## ordered YPt2In0.5Al0.5 (P-3m1, No. 164)
DFT (r2SCAN) results
states at the Fermi level per eV per atom of its element (Y 4d): 0.57
states at the Fermi level per eV per atom of its element (Pt 5d): 0.19
states at the Fermi level per eV per atom of its element (In 5s): 0.050
states at the Fermi level per eV per atom of its element (In 5p): 0.64
states at the Fermi level per eV per atom of its element (Al 3p): 0.70

## La6SbAs3P2 (C2/m, No. 12)
r²SCAN+rVV10 results
states at the Fermi level per eV per atom of its element (La 5d): 0.032
states at the Fermi level per eV per atom of its element (La 4f): 0.008
states at the Fermi level per eV per atom of its element (Sb 5s): 0.00
states at the Fermi level per eV per atom of its element (Sb 5p): 0.080
states at the Fermi level per eV per atom of its element (As 4s): 0.00
states at the Fermi level per eV per atom of its element (As 4p): 0.031

## ordered AgGa2.5Al2.5 (C2/m, No. 12)
DFT (r2SCAN) results
states at the Fermi level per eV per atom of its element (Ag 4d): 0.054
states at the Fermi level per eV per atom of its element (Ga 4s): 0.10
states at the Fermi level per eV per atom of its element (Ga 4p): 0.24
states at the Fermi level per eV per atom of its element (Al 3p): 0.22

## Y3Pd (Pnma, No. 62)
DFT (r2SCAN) results
states at the Fermi level per eV per atom of its element (Y 4d): 0.98
states at the Fermi level per eV per atom of its element (Pd 4d): 0.10

## Sr2MgCuZn2 (Ibam, No. 72)
DFT (r2SCAN) results
states at the Fermi level per eV per atom of its element (Sr 4d): 0.83
states at the Fermi level per eV per atom of its element (Cu 3d): 0.080
states at the Fermi level per eV per atom of its element (Zn 3d): 0.005

## Ti5Ru4Zn (P4/mmm)
DFT (r2SCAN) results
states at the Fermi level per eV per atom of its element (Ti 3d): 0.27
states at the Fermi level per eV per atom of its element (Ru 4d): 0.087
states at the Fermi level per eV per atom of its element (Zn 3d): 0.006

## ordered Sr0.5Ca0.5NiP (P-3m1, No. 164)
DFT (r2SCAN) results
states at the Fermi level per eV per atom of its element (Sr 4d): 0.25
states at the Fermi level per eV per atom of its element (Ca 3d): 0.23
states at the Fermi level per eV per atom of its element (Ni 3d): 1.07
states at the Fermi level per eV per atom of its element (P 3p): 0.56

## Ni9ZnSi2 (P4/mmm)
DFT (r2SCAN) results
states at the Fermi level per eV per atom of its element (Ni 3d): 0.69
states at the Fermi level per eV per atom of its element (Zn 3d): 0.015
states at the Fermi level per eV per atom of its element (Si 3p): 0.14

## Dy3Cu4Ge4 (Immm)
DFT (r2SCAN) results
states at the Fermi level per eV per atom of its element (Dy 5d): 0.31
states at the Fermi level per eV per atom of its element (Cu 3d): 0.082
states at the Fermi level per eV per atom of its element (Ge 4s): 0.011
states at the Fermi level per eV per atom of its element (Ge 4p): 0.17

## Y3Rh8Pd (R3m)
DFT (r2SCAN) results
states at the Fermi level per eV per atom of its element (Y 4d): 0.23
states at the Fermi level per eV per atom of its element (Rh 4d): 1.05
states at the Fermi level per eV per atom of its element (Pd 4d): 0.84

## HfNbB3 (Cmcm, No. 63)
DFT (r2SCAN) results
states at the Fermi level per eV per atom of its element (Hf 5d): 0.18
states at the Fermi level per eV per atom of its element (Nb 4d): 0.38
states at the Fermi level per eV per atom of its element (B 2p): 0.046

## μ-Ta7Co6
DFT (r2SCAN) results
states at the Fermi level per eV per atom of its element (Ta 5d): 0.80
states at the Fermi level per eV per atom of its element (Co 3d): 0.89

## RbNi(CO3)2 (C2/c)
r²SCAN+U results
states at the Fermi level per eV per atom of its element (Ni 3d): 0.31
states at the Fermi level per eV per atom of its element (C 2p): 0.006
states at the Fermi level per eV per atom of its element (O 2p): 0.70

## Sr2Pt4InAs3 (P-4m2, No. 115)
DFT (r2SCAN) results
states at the Fermi level per eV per atom of its element (Sr 4d): 0.41
states at the Fermi level per eV per atom of its element (Pt 5d): 0.47
states at the Fermi level per eV per atom of its element (In 5s): 0.089
states at the Fermi level per eV per atom of its element (In 5p): 0.42
states at the Fermi level per eV per atom of its element (As 4s): 0.068
states at the Fermi level per eV per atom of its element (As 4p): 0.50

## VPd2Cu2 (C2/m)
DFT (r2SCAN) results
states at the Fermi level per eV per atom of its element (V 3d): 1.06
states at the Fermi level per eV per atom of its element (Pd 4d): 0.22
states at the Fermi level per eV per atom of its element (Cu 3d): 0.072

## Ni2IrB (Cmcm)
DFT (r2SCAN) results
states at the Fermi level per eV per atom of its element (Ni 3d): 0.95
states at the Fermi level per eV per atom of its element (Ir 5d): 1.06
states at the Fermi level per eV per atom of its element (B 2p): 0.12

## fct FePt
DFT (r2SCAN) results
states at the Fermi level per eV per atom of its element (Fe 3d): 0.81
states at the Fermi level per eV per atom of its element (Pt 5d): 0.23

## SrMg2Cu2Sn2 (R-3m, No. 166)
DFT (r2SCAN) results
states at the Fermi level per eV per atom of its element (Sr 4d): 0.42
states at the Fermi level per eV per atom of its element (Cu 3d): 0.053
states at the Fermi level per eV per atom of its element (Sn 5s): 0.008
states at the Fermi level per eV per atom of its element (Sn 5p): 0.28

## Ba2CaPd9 (R-3m)
DFT (r2SCAN) results
states at the Fermi level per eV per atom of its element (Ba 5d): 0.14
states at the Fermi level per eV per atom of its element (Ca 3d): 0.11
states at the Fermi level per eV per atom of its element (Pd 4d): 0.97

## Ca4Ag2O (I4/mmm, No. 139)
DFT (r2SCAN) results
states at the Fermi level per eV per atom of its element (Ca 3d): 0.27
states at the Fermi level per eV per atom of its element (Ag 4d): 0.014
states at the Fermi level per eV per atom of its element (O 2p): 0.031

## YPd2P2 (I4/mmm)
DFT (r2SCAN) results
states at the Fermi level per eV per atom of its element (Y 4d): 0.30
states at the Fermi level per eV per atom of its element (Pd 4d): 0.18
states at the Fermi level per eV per atom of its element (P 3p): 0.20

## Mg2RuSn (P6_3/mmc, No. 194)
DFT (r2SCAN) results
states at the Fermi level per eV per atom of its element (Ru 4d): 0.90
states at the Fermi level per eV per atom of its element (Sn 5s): 0.048
states at the Fermi level per eV per atom of its element (Sn 5p): 0.61

## La4RuBi2 (I4/mmm, No. 139)
r²SCAN+rVV10 results
states at the Fermi level per eV per atom of its element (La 5d): 0.89
states at the Fermi level per eV per atom of its element (La 4f): 0.11
states at the Fermi level per eV per atom of its element (Ru 4d): 0.28
states at the Fermi level per eV per atom of its element (Bi 6s): 0.008
states at the Fermi level per eV per atom of its element (Bi 6p): 0.079

## Ba2Ru3O10 (C2/m)
DFT (r2SCAN) results
states at the Fermi level per eV per atom of its element (Ba 5d): 0.043
states at the Fermi level per eV per atom of its element (Ru 4d): 0.67
states at the Fermi level per eV per atom of its element (O 2p): 0.26

## Chevrel-phase YbMo6S8
DFT (r2SCAN) results
states at the Fermi level per eV per atom of its element (Yb 5d): 0.14
states at the Fermi level per eV per atom of its element (Yb 4f): 3.89
states at the Fermi level per eV per atom of its element (Mo 4d): 0.89
states at the Fermi level per eV per atom of its element (S 3p): 0.27

## FeRh2Al8 (Immm, No. 71)
DFT (r2SCAN) results
states at the Fermi level per eV per atom of its element (Fe 3d): 0.39
states at the Fermi level per eV per atom of its element (Rh 4d): 0.13
states at the Fermi level per eV per atom of its element (Al 3p): 0.12

## Mg2Ru2As (P4/mbm, No. 127)
DFT (r2SCAN) results
states at the Fermi level per eV per atom of its element (Ru 4d): 0.48
states at the Fermi level per eV per atom of its element (As 4s): 0.002
states at the Fermi level per eV per atom of its element (As 4p): 0.19

## TbMo6S8 (R-3, No. 148)
DFT (r2SCAN) results
states at the Fermi level per eV per atom of its element (Tb 5d): 0.14
states at the Fermi level per eV per atom of its element (Mo 4d): 0.64
states at the Fermi level per eV per atom of its element (S 3p): 0.17

## Sc2Ru3Si4 (C2/c, No. 15)
DFT (r2SCAN) results
states at the Fermi level per eV per atom of its element (Sc 3d): 0.61
states at the Fermi level per eV per atom of its element (Ru 4d): 0.54
states at the Fermi level per eV per atom of its element (Si 3p): 0.17

## Ba2InZrO6 (Fm-3m)
DFT (r2SCAN) results
states at the Fermi level per eV per atom of its element (Ba 5d): 0.034
states at the Fermi level per eV per atom of its element (In 5s): 0.001
states at the Fermi level per eV per atom of its element (In 5p): 0.013
states at the Fermi level per eV per atom of its element (Zr 4d): 0.016
states at the Fermi level per eV per atom of its element (O 2p): 0.89

## Cr2Pd9Au (P4/mmm, No. 123)
DFT (r2SCAN) results
states at the Fermi level per eV per atom of its element (Cr 3d): 1.91
states at the Fermi level per eV per atom of its element (Pd 4d): 1.29
states at the Fermi level per eV per atom of its element (Au 5d): 0.35

## Ca2PdCu3Ge4 (P-4m2, No. 115)
DFT (r2SCAN) results
states at the Fermi level per eV per atom of its element (Ca 3d): 0.34
states at the Fermi level per eV per atom of its element (Pd 4d): 0.35
states at the Fermi level per eV per atom of its element (Cu 3d): 0.14
states at the Fermi level per eV per atom of its element (Ge 4s): 0.067
states at the Fermi level per eV per atom of its element (Ge 4p): 0.49